Simulation summary

Calculations on ZrNi2 (100) (No. 227) (no spin) with r2SCAN yield a work function of 3.9 eV.
Calculations on AgZn2GaSe4 (No. 121) with r2SCAN+rVV10 yield a binding energy of a hydrogen-like donor of 16.4 meV, an orbital radius of a hydrogen-like donor of 44.3 Å and a static permittivity that screens a point charge of 9.9.